Q: What does GGA-PBEsol give for the band of the antisymmetric deformation of CH3 bonded to N (4 modes per cell) at the reacting site after the step SiMe3(NMe2) → SiMe3* + NMe2* on p(2×2) asymmetric-dimer phase of bare Si(100) (1.2 nm² surface cell) (remark: not checked against measurements; the product may have lower forms; rough, from few k-points)?
A: The in-plane IR intensity per cell (x + y) is 200 km/mol.

Q: What does GGA-PBEsol give for the band of the antisymmetric C-H stretch of CH2 bonded to two C (mixed with the antisymmetric C-H stretch of CH2 bonded to C and Si; one mode per cell) at the reacting site after the step O-H* + Si(nPr)(OMe)3 → O-Si(nPr)(OMe)2* + MeOH on OH-terminated amorphous SiO2 (4.1 OH nm⁻²) (1.5 nm² surface cell) (remark: not checked against measurements; one small patch, and a learned potential made the glass; the product may have lower forms; rough, from few k-points)?
A: The in-plane IR intensity per cell (x + y) is 3.4 km/mol.